DFT results

According to WC, the (010) surface of FeB-type TiSi (Pnma) (5.4 Å film) has a DOS at EF of 0.534 states/eV per atom.

At the MACE-MPA-0 (machine-learned potential) level, GeHf₂O₆ (C2) shows a bulk modulus B0 of 58 GPa.

At the DFT-PBEsol level, the (100) surface of TaMo₂ (Fmmm) (film 7.9 angstroms in thickness) shows a WF of 4.04 eV.

At the HSE06@PBE level, the (010) surface of HfZrO4 (Pc) (15.1 Å film) shows a theoretical direct gap Eg,dir of 5.364 eV.

At the DFT-r2SCAN level, NbMoAs2 (Imm2) shows a DOS within ~0.2 eV of EF of 0.468 states/eV per atom and an average Fermi velocity of 4.384 10⁵ m/s.

At the MACE-MPA-0+D3(BJ) (machine-learned potential) level, Cd2Zn2Te3Se (Fmm2) shows a heat of formation of -0.42 eV/atom.

According to DFT-HSE06, BaTe2O6 (P21/m) has a theoretical largest energy gap near the Fermi level of 3.330 eV and a theoretical electronic gap between occupied and empty levels of 3.330 eV.

At the DFT-PBEsol level, Ta3NbSi4C8 (P3m1) shows a DOS within ~0.4 eV of EF of 0.238 states/eV per atom.

According to PBE+D3(BJ), a 2D sheet of Sb₂Se₃ (Pnma) (2-layer-thick film) has an average nearest-neighbor distance ⟨dNN⟩ of 2.672 Å, a thickness excluding van der Waals radii of 11.22 Å and an average spacing between adjacent layers of 5.963 Å.

At the optB88-vdW level, a v(Sn) (q = 0) center in GeSi₂C₂Sn (P3m1) (24-site supercell) shows a DOS within ~0.4 eV of EF of 0.245 states/eV per atom.

At the DFT-PBE level, the (112̄0) surface of MnNiSeTe (P3m1) (film 5.8 angstroms in thickness) shows a net magnetization of 0.63 μB/atom.

At the DFT-PBEsol level, the (100) surface of AlGaN2 (Pca21) (8.2 Å film) shows a CBM depth below vacuum of 3.74 eV.

At the rVV10 level, a P(Se) center (site 2 of 4) in ordered W₀.₇₅Mo₀.₂₅Se₂ (P6̄m2) (sublattice concentration 1/32) shows a substitutional energy of 1.02 eV.

According to PBE+D3(BJ), CdZnAsPS₆ (P1) has an electron effective mass m* of 0.28 mₑ.

At the DFT (LDA) level, the (100) surface of Co2ZrSi2 (I4/mmm) (3.7 Å film) shows a WF of 4.88 eV.

According to DFT (LDA), a sheet of MoSSe (Cm) (1 layer) has a CBM depth below vacuum of 4.29 eV.